H at an interstitial site next to a substitutional Ge impurity at the Si site in 4H-SiC [P6₃mc] (on the quasi-cubic site of Si, net spin 0 μB at charge +1 and 1 μB at charge 0, in a metastable form at charge +1) was studied in HSE06 + one-dimensional multiphonon theory (remark: one charge is never the lowest (negative U); one vibration describes it poorly; from an extrapolated curve; other routes probably dominate; such values missed their lab check badly, and real capture can be far faster), where its direct multiphonon capture cross-section at 300 K (electron capture at charge +1) equals 7.3e-16 cm², its direct multiphonon capture cross-section at 150 K (electron capture at charge +1) equals 1.3e-15 cm², its direct multiphonon capture cross-section at 450 K (electron capture at charge +1) equals 7.9e-16 cm², its direct multiphonon capture coefficient at 300 K (electron capture at charge +1) equals 1.4e-08 cm³/s and its activation energy of the capture cross-section near 300 K (electron capture at charge +1) equals -0.01 eV.